Ba<sub>2</sub>CaRuSb<sub>3</sub> [P2<sub>1</sub>/m, #11], compare: mixture by GGA-PBEsol -> volume calculated with the PBEsol functional 32.91 Å3/atom, E<sub>form</sub> at the PBEsol level -0.772 eV atom⁻¹
K<sub>6</sub>Hg<sub>3</sub>PbSn<sub>2</sub> [Cmcm, #63] by r2SCAN with spin-orbit coupling -> E<sub>inv</sub> (r2SCAN, negative for inverted bands) 0.42 eV
Ni<sub>2</sub>Cu [P-3m1, #164] by r²SCAN -> heat of formation 0.04 eV atom⁻¹
BaRhI<sub>6</sub> [P-1, #2], spin polarisation off by r²SCAN -> mass per unit volume 4.90 g cm⁻³, E<sub>coh</sub> 2.79 eV atom⁻¹
MoCrSi<sub>4</sub> [Cmmm, #65] by r²SCAN -> heat of formation -0.33 eV atom⁻¹
NiRhAl2 [P4/mmm] by derived from r2SCAN and from the RPA on formation and cohesion (on r2SCAN's orbitals) -> −ΔH<sub>f</sub>/V from the RPA 10.72 kJ/cm³
BaRu<sub>2</sub>O<sub>5</sub> [P6<sub>3</sub>mc, #186] by r²SCAN -> magnetization M 0.00 Bohr magnetons per atom
alpha-chromium(IV) fluoride by r2SCAN+U+rVV10 -> magnetization M 0.00 Bohr magnetons per atom
Zr<sub>18</sub>O<sub>11</sub> [Cmc2<sub>1</sub>, #36], spin polarisation off by r²SCAN -> volume 15.2 Å3/atom
SrHfPtAu<sub>2</sub> [Pnma, #62] by r²SCAN -> mass per unit volume 12.24 g cm⁻³, energy above the convex hull of competing phases 195 meV/atom, E<sub>coh</sub> 4.91 eV atom⁻¹, electronic DOS g(E<sub>F</sub>) 0.46 per eV per atom
Ti4MnIn2Al [P4/mmm] by r²SCAN -> magnetization M 0.00 Bohr magnetons per atom
BaSrRe<sub>2</sub>O<sub>6</sub> [Fm-3m, #225] by HSE -> volume 12.8 Å3/atom
AgRuTaO<sub>5</sub> [P2<sub>1</sub>/c, #14] by r²SCAN -> volume 11.9 Å3/atom
MoIrAl<sub>3</sub> [Pnma, #62] by r²SCAN (remark: the magnetic order is undecided) -> largest local moment 0.39 μ_B, saturation magnetization 0.00 T, magnitude of the spin polarisation P at the Fermi energy 0.00 %, energy gain of the FM state over the most stable alternative spin configuration -3 meV per magnetic atom
Mn<sub>2</sub>VS<sub>4</sub> [Cmmm, #65] by r2SCAN+rVV10 -> largest local moment 4.05 μ_B, saturation magnetization 0.00 T, magnitude of the spin polarisation P at the Fermi energy 0.00 %, energy gain of the FM state over the most stable alternative spin configuration -26 meV per magnetic atom
Pb3ZrO5 [P21/c] by PET-MAD, harmonic, on a structure that the potential relaxed and DFT didn't -> minimum optical mode frequency at Γ from a machine-learning force field (MLFF, imaginary modes negative) 11 cm-1, highest Γ-point phonon frequency without LO-TO splitting (machine-learning potential) 771 cm-1, lowest cell-doubling zone-boundary phonon frequency (MLIP, imaginary modes shown as negative) 6 cm-1, MLIP minimum phonon frequency ω<sub>min</sub> (negative if imaginary, otherwise 0) 0 cm-1, maximum phonon frequency (machine-learning potential) 771 cm-1, mean phonon frequency ⟨ω⟩ (MLIP) 274 cm-1
MnPt [P4/mmm], (102) surface by r²SCAN -> work function 4.11 eV
Nb<sub>2</sub>Fe [Cmcm, #63] by r²SCAN -> volume 15.8 Å3/atom
Ti<sub>2</sub>NbMo [Pmmm, #47] by r²SCAN -> heat of formation -0.01 eV atom⁻¹
Ga3SbTe3 [R3m] by G₀W₀@r2SCAN (with r2SCAN's spin-orbit coupling added) -> minimum vertical band gap from one-shot GW with spin-orbit coupling 0.99 eV, computed energy of the minimum direct gap above E<sub>g</sub> in G₀W₀ with SO coupling 0.13 eV
WGa [C2/m, #12] by r²SCAN -> heat of formation 0.02 eV atom⁻¹
MnAuGe [Cmcm] by r²SCAN -> magnetization M 0.00 Bohr magnetons per atom
YRhWO<sub>6</sub> [P2<sub>1</sub>/c, #14] by r²SCAN -> volume 12.4 Å3/atom
ZnV<sub>3</sub>O<sub>4</sub> [Pm-3m, #221] by HSE -> magnetization M 0.00 Bohr magnetons per atom